First-principles data

DFT (r2SCAN) predicts that Pr3RuO7 (Amm2) has a largest spin moment within a sphere without 4f moments of 1.53 μB and a best other order less best altermagnet of -6.8 meV per magnetic atom.
r2SCAN+rVV10 predicts that monoclinic K2Dy2USe6 (C2/m, no. 12) has a largest spin moment within a sphere without 4f moments of 1.99 μB.